DFT results

Task: estimate the PET-MAD-S 1.6+D3(BJ) (machine-learned potential) result for GaInO3 [R3c, no. 161].
Answer: ΔE_mix vs. R-3c Ga2O3 and R-3c In2O3 17.38 meV atom⁻¹